Simulation summary

With LDA (VWN), we obtain for cubic Cu7Ru (space group Fm-3m) an average DOS within approximately ±0.2 eV of the Fermi level of 0.678 states/eV per atom.

With r2SCAN meta-GGA, we obtain for orthorhombic FeCrB2 (space group Cmcm) a ΔEf of -0.26 eV/atom.

Calculations on hexagonal LiPdSr2As2 (space group P-6m2) (-1% [010] uniaxial strain) with GGA-PBEsol yield a mean atomic volume of 22.9 Å³ per atom.

With MS-PBEl, we obtain for hexagonal NbB2 (space group P63/mmc) a mean atomic volume of 9.9 Å³ per atom.